Simulation summary

We ran GGA-PBE on rhombohedral AlCu (R-3m) and found that its unit cell dimension a is 2.789 Å and its unit-cell edge length c is 12.37 Å.